DFT results

formula; symmetry; method; result
Ru5TaSi4; P4/mmm; SevenNet-0 (machine-learned potential); "G_VRH 56.87 GPa; Hill-averaged Young's modulus 159.5 GPa; single-crystal elastic constant C11 346.6 GPa; single-crystal elastic constant C12 216.0 GPa; single-crystal elastic constant C13 241.5 GPa; single-crystal elastic constant C33 351.5 GPa"
Au4V3Nb; I4/mmm; PET-OMat-S (machine-learned potential); "G_VRH 53.33 GPa; Hill-averaged Young's modulus 142.6 GPa; frequency of the highest optical mode at Γ in the computed cell 203.2 cm-1; ΔH_mix relative to NbAu (P4/mmm) and VAu (P4/mmm) 14.29 meV per atom; VRH Poisson's ratio 0.337; longitudinal acoustic velocity (polycrystalline average) 4.053 km s⁻¹"
Ti4TaMo3Al2; P4mm; MACE-MPA-0 (machine-learned potential); "G_VRH 51.50 GPa; Hill-averaged Young's modulus 138.1 GPa; single-crystal elastic constant C11 242.9 GPa; single-crystal elastic constant C12 117.3 GPa; single-crystal elastic constant C13 98.69 GPa; single-crystal elastic constant C33 200.5 GPa"
Cs2SrSn2Se2S2; C2/m; PET-MAD-S 1.6 (machine-learned potential); "G_VRH 10.75 GPa; Hill-averaged Young's modulus 27.51 GPa; frequency of the highest optical mode at Γ in the computed cell 271.8 cm-1; VRH Poisson's ratio 0.280; longitudinal acoustic velocity (polycrystalline average) 2.822 km s⁻¹; speed of sound (shear waves, polycrystal) 1.559 km s⁻¹"